formula  space group  system  method  remark  result
C7H9N  Fdd2  -  PET-OMAD-S+D3(BJ) (machine-learned potential)  -  enthalpy of formation -0.09 eV/atom
trigonal PtAuBi2  P-3m1, #164  -  PET-OMat-S (machine-learned potential)  -  VRH shear modulus G 21.43 GPa; Hill-averaged Young's modulus 59.05 GPa; C11 107.3 GPa; C12 70.83 GPa; C13 58.42 GPa; C33 134.2 GPa
tetragonal YTi2N3  I4/mmm, #139  (001) biaxial strain, ε_∥ = +2%, ε_⊥ = 0  SCAN  doubtful: the average over energy may be far from the value at the Fermi level itself, and can even change the other way  electronic DOS in a window of about ±0.2 eV centered on the Fermi energy 0.421 states/eV per atom
BaAgPO4  P-42c  -  TASK  -  onset of the high-absorption region (α ≥ 10/μm) 7.505 eV; reflectance R at λ = 589 nm 4.624 %; refractive index at a wavelength of 589 nm 1.548; imaginary refractive index (589 nm) 0.000; refractive index at a wavelength of 193 nm 1.649; imaginary refractive index (193 nm) 0.031
YTlB2O6  R-3  -  MACE-MPA-0+D3(BJ) (machine-learned potential)  -  frequency of the lowest Γ-point optical mode (negative values denote imaginary frequencies) 96.81 1/cm
SrFeRhAs2  C2  -  HISS  -  calculated energy gap 0.00 eV
orthorhombic La3Cu  Pnma, #62  (001) plane strained biaxially by -0.75%  DFT-PBEsol  -  electronic DOS in a window of about ±0.4 eV centered on the Fermi energy 1.274 states/eV per atom; total energy per atom referenced to zero strain 0.628 meV per atom; average in-plane stress (tensile positive) -0.452 GPa
trigonal Au3Ag4Zn2In3  P3m1, #156  -  SevenNet-l3i5 (machine-learned potential)  -  V/N 19.4 Å³ per atom
Sr2Pd2GeSi  P4mm  -  DFT-PBEsol  -  electronic DOS in a window of about ±0.2 eV centered on the Fermi energy 0.686 states/eV per atom
monoclinic Mg2PbZnTe4  Pm, #6  -  TPSSh  -  calculated energy gap 1.24 eV
trigonal LiCrTe2  P-3m1, #164  -  PET-OMat-S (machine-learned potential)  without LO-TO splitting  ω_max(Γ) 248 1/cm
orthorhombic ordered Sb0.5P0.5As2Al2  Imm2, #44  external pressure of 2 GPa  DFT-HSE06  -  calculated energy gap 0.00 eV